Calculated properties

We ran DFT-HSE06 on I substituting for Te in Y2TeSe (P4mm) (1 in 8) and found that its near-Fermi-level density of states (DOS, window half-width ≈ 0.4 eV) is 0.410 states/eV per atom. We ran PET-OMat-S (machine-learned potential) on BaCaCo2O5 (P4/mmm) and found that its mean atomic volume is 13 Å³/atom. We ran BEEF-vdW on the (11-20) surface of Zr2NiAsP (P63/mmc) (7.6 Å thick film) and found that its near-Fermi-level density of states (DOS, window half-width ≈ 0.2 eV) is 0.678 states/eV per atom. When TiIr2RhAl4 (R-3m) is calculated with DFT-PBEsol (remark: not the ground state), the near-Fermi-level density of states (DOS, window half-width ≈ 0.2 eV) is 0.704 states/eV per atom, the spin polarization near the Fermi level is 33.98 %, the isotropic shear modulus μ (Hill approximation) is 69.75 GPa, the Young's modulus (Voigt–Reuss–Hill average) is 187.0 GPa, the C11 is 315.3 GPa and the C12 is 160.6 GPa.